DFT results

At the ωB97X-D3(BJ) level, the transition structure for formation of ReClF5 and AlCl2F via gas-phase ligand exchange of ReF6 with AlCl3 (doublet spin state, step 1 of the 2-step pathway) shows a d(Re–F) for the bond broken by the reaction of 1.97 Å, a Mayer bond order for the rhenium–fluorine bond that undergoes cleavage in the reaction of 0.58, a d(Al–Cl) for the bond broken by the reaction of 2.12 Å, a Mayer bond order for the aluminum–chlorine bond that undergoes cleavage in the reaction of 1.02, a separation of the rhenium and chlorine atoms between which the reaction forms a bond of 3.27 Å and a Mayer bond order of the new Re–Cl bond made by the reaction of 0.23.

According to ωB97X-D3(BJ), the product complex for the gas-phase abstraction reaction ReF$_6$ + SiCl$_3$ → ReF$_5$ + SiCl$_3$F (2S+1 = 3) has a d(Re–F) for the bond broken by the reaction of 3.99 Å, a Mayer bond order for the rhenium–fluorine bond that undergoes cleavage in the reaction of 0.00, a separation of the silicon and fluorine atoms between which the reaction forms a bond of 1.57 Å and a Mayer bond order of the new Si–F bond made by the reaction of 1.24.